Calculated properties

According to PBEsol, Mg2CdSc3Ta3 (Fmm2) has a mean Cd–neighbor distance (12 nearest neighbors) of 3.101 Å.